Simulation summary

SnZrS₄ in C2/m, monoclinic by rVV10 (remark: doubtful: differences from other cells or methods may come from unequal k-meshes, smearings or other settings) -> hole effective mass (harmonic mean over directions) 0.586 mₑ
Ba2Au3 in R-3m by DFT-PBEsol -> c33 37.66 GPa, c44 20.80 GPa, Poisson's ratio ν_H in the Hill approximation 0.338, speed of sound (longitudinal, polycrystalline) 2.519 km s⁻¹, speed of sound (shear waves, polycrystal) 1.248 km s⁻¹, Debye temperature Θ_D from the average sound velocity 133.6 K
Mn₂WSi in Cmmm, orthorhombic by PET-OMat-S (machine-learned potential) -> Voigt–Reuss–Hill shear modulus 127.3 GPa, polycrystalline Young's modulus (Hill) 330.5 GPa, c11 428.1 GPa, c12 203.7 GPa, c13 181.8 GPa, c33 462.2 GPa
InV₂ in I4/mmm, tetragonal, (110)-oriented surface, 4.5 Å film by PET-OMAD-S (machine-learned potential) -> surface energy σ 1.54 J/m²